Simulation summary

Q: What does DFT-PBEsol give for the point defect C(As) (site 2 of 3) in In6N2PAs3 in P1 (site fraction 1/6)?
A: The ΔE_sub is 2.88 eV.

Q: What does DFT (LDA) give for a (100) film of WMo (about 8 Å thick, with Ta for the outermost Mo)?
A: The density of states within about 0.2 eV of the Fermi energy is 0.932 states/eV per atom.

Task: estimate the DFT-r2SCAN result for Mg2Ti3In in Amm2.
Answer: density of states within about 0.4 eV of the Fermi energy 0.957 states/eV per atom and ΔH_mix relative to Ti5In (Amm2) and Mg5In (Amm2) 136.7 meV per atom

Task: estimate the PBEsol+DMFT result for a film, in (0001) orientation, of NbCo3 (about 14 Å thick, with iridium in place of the outermost cobalt).
Answer: calculated band-gap energy 0.00 eV

Q: What does DFT-r2SCAN give for the (11-20) surface of Mg2CdZnTe4 in R3m (4.5 Å film)?
A: The IP is 5.92 eV.

Q: What does DFT-r2SCAN give for the neutral point defect Vac(K) (4-fold site) in K3TcC4N4O2 in P-1 (periodic cell with 28 atoms)?
A: The average outward displacement of the defect's nearest neighbors is 0.236 Å and the maximum host-atom displacement Δr_max is 0.363 Å.

Task: estimate the DFT-r2SCAN result for the point defect S(As) (site 1 of 2) in In6P2As3Sb in Pmm2 (site fraction 1/6).
Answer: unit-cell parameter a 4.326 Å, length of lattice vector b 13.05 Å, cell parameter along the c axis 6.106 Å, avg. dopant–NN distance (4 neighbors) 2.673 Å and ΔV_atom/V_atom 0.435 %

Task: estimate the DFT-r2SCAN result for YNiZnSi2(1 0 0) in I-4m2 (5.9-Å-thick slab).
Answer: workfunction 4.37 eV

Q: What does DFT-PBEsol give for a (10-10) film of Ag5Al (about 9 Å thick ({11-20} on the underlying hexagonal axes))?
A: The unit-cell parameter a is 4.643 Å, the length of lattice vector b is 4.936 Å, the average distance from each atom to its closest neighbor is 2.745 Å and the thickness between the outermost atoms is 7.025 Å.

Task: estimate the DFT-r2SCAN result for the (001) surface of NaCuF3 in Pnma (8.1 Å film).
Answer: IP 6.61 eV

Q: What does DFT-r2SCAN give for Ta17RuC9 in R3m?
A: The unit-cell parameter a is 9.311 Å and the cell parameter along the c axis is 14.74 Å.

Task: estimate the DFT-HSE06 result for Sr2AcYO4I2 in Amm2.
Answer: formation energy per atom -2.95 eV/atom

Task: estimate the DFT-r2SCAN result for Zr4As3N in Pm-3m.
Answer: density of states within about 0.4 eV of the Fermi energy 0.482 states/eV per atom and highest zone-center phonon frequency of the computed cell 285.5 1/cm

Task: estimate the LAK result for CoPtSi in F-43m.
Answer: density of states within about 0.4 eV of the Fermi energy 0.454 states/eV per atom

Q: What does MS2 give for Ir2As2TeSe in P2_1?
A: The atomic volume is 18.5 A^3/atom.

Task: estimate the DFT-PBEsol result for the point defect Ba(Rb) in RbCuC2 in P4_2/mmc (site fraction 1/8).
Answer: ΔE_sub -0.86 eV